DFT results

Formula, Symmetry, Method, Total energy with respect to the P4/m-ordered phase [meV atom⁻¹]
Cs4F2ICl, P4/mnc, DFT (PBEsol), 13.59